Computed values

compound & space group & system & theory & remark & result & expt. \\
\hline
hexagonal CaC12 & P6/mmm & two-dimensional structure, layer count 1 & SCAN+rVV10 & doubtful: it includes the strain energy of another functional's geometry & enthalpy of formation -0.05 eV/atom & - \\
orthorhombic AgYMg4 & Pmma & (001) slab, t_film = 22.9 Å & r²SCAN & - & mean distance to the closest neighbouring atom 2.846 Å; geometric slab thickness excluding atomic radii 21.03 Å; shortest interatomic contact 2.719 Å & - \\
trigonal Sn2NbHfS8 & P3m1 & substitutional Bi on the Sn site (Bi_Sn) (site 2 of 2), substituted fraction x = 1/6 & PBEsol & doubtful: it includes the strain energy of another functional's geometry & energy of substitution 1.41 eV & - \\
Ruddlesden–Popper TiLaNaO4 & - & (100) slab, t_film = 3.7 Å & r2SCAN+D3(BJ) & - & surface energy per unit area 0.99 J/m^2 & - \\
LaRhSn2 & R-3m & Co substituting for Rh, 1 in 8 & r²SCAN & - & energy of substitution 1.57 eV & - \\
Au2Zn2Al & P2/c & Ge substituting for Al, 1 in 6 & r²SCAN & - & energy of substitution 1.09 eV & - \\
tetragonal PtCaGeSi2 & I4mm & - & LDA & - & electronic DOS in a window of about ±0.2 eV centered on the Fermi energy 0.273 states/eV per atom & - \\
Pb5STe4 & R-3m & (11-20) surface, 9.0 Å film & rSCAN & doubtful: it includes the strain energy of another functional's geometry & surface energy per unit area 0.27 J/m^2 & - \\
Ta3NbP4 & Imm2 & (100) surface, 8.2 Å film & HSE06 & - & electronic DOS in a window of about ±0.2 eV centered on the Fermi energy 0.202 states/eV per atom & - \\
orthorhombic W3Ti & Immm & (010) slab, t_film = 8.9 Å & r²SCAN & - & electronic DOS in a window of about ±0.2 eV centered on the Fermi energy 0.915 states/eV per atom & - \\
tetragonal In6Ir & P4/mmm & substitutional Cu on the Ir site (Cu_Ir), substituted fraction x = 1/4 & HSE12s & - & electronic DOS in a window of about ±0.4 eV centered on the Fermi energy 0.418 states/eV per atom & - \\
Ga7AlP2As6 & R3m & Zn substituting for Ga (site 4 of 7), 1 in 21 & r2SCAN+D3(BJ)-ATM+SOC & doubtful: it includes the strain energy of another functional's geometry & energy of substitution 0.83 eV & - \\
Th3P4-type La3Te4 & - & substitutional I on the Te site (I_Te), substituted fraction x = 1/16 & r²SCAN & - & a-axis lattice constant 9.744 Å; average distance from the impurity site to the 9 nearest atoms 3.604 Å; volumetric strain based on volume per atom 0.816 % & - \\
monoclinic Pb4SSe3 & P21/m & (100) slab, t_film = 8.6 Å & WC & doubtful: it includes the strain energy of another functional's geometry & surface energy per unit area 0.34 J/m^2 & - \\
Mo3Ir & Pm-3n & Li substituting for Ir, 1 in 8 & HSE06 & doubtful: it includes the strain energy of another functional's geometry & energy of substitution 1.50 eV & - \\
monoclinic MoWNb2S8 & Pm & substitutional Bi on the Nb site (Bi_Nb) (site 1 of 2), substituted fraction x = 1/4 & OFR2 & - & electronic DOS in a window of about ±0.4 eV centered on the Fermi energy 0.381 states/eV per atom & - \\
tetragonal Pt3Si & I4/mcm & - & r²SCAN & - & a-axis lattice constant 5.489 Å; lattice parameter c 7.823 Å; mass per unit volume 17.29 g cm⁻³; mean distance to the closest neighbouring atom 2.492 Å; average distance from Si to its 12 nearest neighbors 2.769 Å & a = 5.46, c = 7.86 Å (U3Si type); Pt3Si (α, low-temperature, GePt3 type, C2/m): density 17.56 g/cm³ \\
trigonal Nb6C5N & P-31m & neutral N antisite on the C site (N_C) (site 3 of 3), 36-atom simulation cell, with respect to the elemental phases & PBEsol & - & E_f -1.76 eV & - \\
triclinic RbSbS2 & P-1 & (001) slab, t_film = 11.5 Å & PBEsol & - & valence band maximum below the vacuum level 4.64 eV & - \\
cubic Ga2Ti6O & Fm-3m & (111) slab, t_film = 18.5 Å & r²SCAN & - & surface energy per unit area 2.37 J/m^2 & - \\
orthorhombic Ti4BN2 & Cmcm & neutral vacancy on the B sublattice (V_B), 42-atom simulation cell, with respect to the elemental phases & r²SCAN & - & E_f 2.04 eV & - \\
gallium monophosphide (GaP) & - & - & HISS+SOC & - & computed largest energy gap near the Fermi level 2.534 eV; computed energy separation between the highest filled and lowest empty states 2.534 eV & band gap 2.26 eV (zinc blende, indirect) \\
orthorhombic GaInS3 & Cmc21 & two-dimensional structure, layer count 1 & PBEsol+D3(BJ) & - & valence band maximum below the vacuum level 6.64 eV & - \\
tetragonal In7MgSr2 & P-4m2 & - & optB88-vdW & - & electronic DOS in a window of about ±0.4 eV centered on the Fermi energy 0.303 states/eV per atom & - \\
CuIrS2 & P21/m & (110) surface, 12.2 Å film & PBEsol & - & valence band maximum below the vacuum level 5.28 eV & - \\
YPdGe2 & Cmcm & (001) surface, 8.5 Å film & SevenNet-l3i5 (machine-learned potential) & - & surface energy per unit area 0.75 J/m^2 & - \\
Ba2LaNbO6 & C2/m & Te substituting for Nb, 1 in 4 & HSE06 & doubtful: it includes the strain energy of another functional's geometry & energy of substitution 7.44 eV & - \\
KBa2BiO5 & Immm & P substituting for O (next to 1 Bi), 1 in 20 & r2SCAN+D3(BJ)-ATM & - & total spin moment ms of the cell 1 μB; max. atomic spin moment ms 0.530 μB & - \\
HfO2 & P42/nmc & Er substituting for Hf, 1 in 8 & r²SCAN & - & total spin moment ms of the cell 4 μB; max. atomic spin moment ms 3.252 μB & - \\
tetragonal NiCs2Br5 & I4mm & (100) slab, t_film = 18.8 Å & PBEsol & - & electron affinity (EA) 5.50 eV & - \\
tetragonal Ir2LaMg4 & P42/mnm & (100) slab, t_film = 4.2 Å & vdW-DF-C09 & doubtful & work function 2.96 eV & - \\
antiferrodistortive strontium titanium trioxide & - & substitutional Mo on the Ti site (Mo_Ti), substituted fraction x = 1/8 & r²SCAN & - & a-axis lattice constant 5.525 Å; lattice parameter c 7.873 Å; average distance from the impurity site to the 6 nearest atoms 1.983 Å; volumetric strain based on volume per atom 0.836 % & - \\